Calculated properties

Formula	Space group	Method	Remark	Energy of mixing from Hg2SSe and Cd2SSe in the R3m structure [meV/atom]
CdHg5S3Se3	Cm	LDA	doubtful: it includes the strain energy of another functional's geometry	0.191